Simulation summary

1. Ni5CdP (P4/mmm): OFR2 DOS near E$_{F}$ (about ±0.2 eV) 0.886 states/eV per atom
2. cesium silver oxide (CsAgO$_{2}$) (Pmmm, orthorhombic): HSE06 electron effective mass m* 0.91 m_e
3. SrPdNiGa$_{5}$ intermetallic (Imm2, orthorhombic): GGA-PBEsol longest Ni–neighbour distance in the first coordination sphere 2.539 Å
4. Sr$_{4}$SeTe$_{3}$ (Cmmm, orthorhombic): GGA-PBEsol VRH shear modulus G 23.28 GPa, E$_{Hill}$ 57.90 GPa, Voigt-Reuss-Hill Poisson ratio ν$_{VRH}$ 0.243, isotropic aggregate V$_{P}$ 3.752 km/s, transverse sound velocity v$_{t}$ of the polycrystalline aggregate 2.185 km/s